Fr2Rb2CuAg3Te4 in Cm
functional: PET-MAD-S 1.6 (machine-learned potential)
formation energy: -0.72 eV/atom

Y2C3N6 in C2/m
functional: SG4
mean electronic relative permittivity: 4.545
long-wavelength refractive index (mean over directions): 2.132

AgInSnTeSe3 in P1
functional: MACE-MPA-0+D3(BJ) (machine-learned potential)
bulk modulus: 32 GPa

Zr2AuAg in Cmmm
functional: PBEsol
phonon-limited resistivity at 300 K: 19.4 μΩ cm

NbOsRh2 in C2/m
functional: PBEsol
density of states within about 0.4 eV of the Fermi level: 0.699 states/eV per atom
highest zone-centre vibration of the computed cell: 237.6 cm⁻¹

BaLa2Ru in R3m
functional: MACE-MPA-0 (machine-learned potential)
formation energy: -0.17 eV/atom

RbSiH3 in P21/m
functional: PET-OMAD-S (machine-learned potential)
formation energy: -0.16 eV/atom

Mg3BN3 in P4/mmm, Pmmm initial structure
functional: WC
formation energy: -1.05 eV/atom

RbKCaSnO4 in P2/m, biaxially strained by -1.5% in the (001) plane
functional: r2SCAN
lattice constant a: 5.784 Å
lattice constant b: 3.295 Å
lattice constant c: 6.550 Å
density: 4.808 g/cm³
mean distance to the nearest neighbour: 2.294 Å
shortest distance from Rb to its first shell of neighbours: 2.842 Å

Hf4AsGeN2 in P-6m2, with the lattice vectors of Hf4AuGeN2
functional: r2SCAN
density of states within about 0.2 eV of the Fermi level: 0.342 states/eV per atom

ZrSn3O8 in Pmmm
functional: PBEsol
elastic Debye temperature: 534.9 K

HfTaCN in Pmma
functional: WC
remark: doubtful: it includes the strain energy of another functional's geometry
formation energy: -1.06 eV/atom